Computed values

1. electron-impact ion-pair formation from gas-phase Si(SiH3)3 producing Si(SiH3)2⁻ and SiH3⁺: ωB97M-V//ωB97X-D3(BJ) (remark: not checked against measurements) reaction threshold energy from thermochemistry at 0 K 8.56 eV
2. the gas-phase dissociative ionization e⁻ + Al(SiH3)Cl → AlCl + SiH3⁺ + 2 e⁻: r2SCAN-D4//ωB97X-D3(BJ) (remark: not checked against measurements) reaction threshold energy from thermochemistry at 0 K 9.54 eV
3. gas-phase dissociative electron attachment e⁻ + SnCl2(NMe3) → SnCl(NMe3)⁻ (as loosely held pieces) + Cl: PBE0-D3(BJ)//ωB97X-D3(BJ) (remark: not checked against measurements) reaction threshold energy from thermochemistry at 0 K 3.46 eV
4. gas-phase dissociative attachment (e + GaCl(NH3) → Cl + Ga(NH3)⁻, anion made up of weakly associated fragments): CCSD(T)//ωB97X-D3(BJ) (remark: not checked against measurements) reaction threshold energy from thermochemistry at 0 K 4.64 eV
5. gas-phase dissociative ionization e⁻ + Ta(O)H(OiPr)2 → TaO(OiPr)2 + H⁺ + 2 e⁻: r2SCAN-D4//ωB97X-D3(BJ) (remark: not checked against measurements) reaction threshold energy from thermochemistry at 0 K 17.02 eV
6. gas-phase dissociative electron attachment e⁻ + Br2 → Br⁻ + Br, parent molecule: bromine: ωB97M-V//ωB97X-D3(BJ) (remark: not checked against measurements) reaction threshold energy from thermochemistry at 0 K -1.44 eV
7. Sb–S bond scission on electron attachment to gas-phase SbS giving Sb⁻ and neutral S: r2SCAN-D4//ωB97X-D3(BJ) (remark: not checked against measurements) reaction threshold energy from thermochemistry at 0 K 2.64 eV
8. dissociative electron attachment to gas-phase HNC yielding CN⁻ + H, parent molecule: hydrogen isocyanide: CCSD(T)//ωB97X-D3(BJ) (remark: not checked against measurements) reaction threshold energy from thermochemistry at 0 K 0.90 eV
9. Br-atom loss on electron ionization of gaseous SeHBr (products: SeH⁺ + Br + 2 e⁻): B2GP-PLYP-D3(BJ)//ωB97X-D3(BJ) (remark: not checked against measurements) reaction threshold energy from thermochemistry at 0 K 11.74 eV
10. Cl-atom loss on electron ionization of gaseous ScCl2Br (products: ScClBr⁺ + Cl + 2 e⁻): r2SCAN-D4//ωB97X-D3(BJ) (remark: not checked against measurements) reaction threshold energy from thermochemistry at 0 K 12.17 eV
11. the gas-phase dissociative electron attachment e⁻ + InMeBr → InBr⁻ + CH3: B2GP-PLYP-D3(BJ)//ωB97X-D3(BJ) (remark: not checked against measurements) reaction threshold energy from thermochemistry at 0 K 0.01 eV
12. gas-phase ion-pair formation e⁻ + SiMe2Et → SiMe2⁻ + C2H5⁺ + e⁻: PBE0-D3(BJ)//ωB97X-D3(BJ) (remark: not checked against measurements) reaction threshold energy from thermochemistry at 0 K 10.24 eV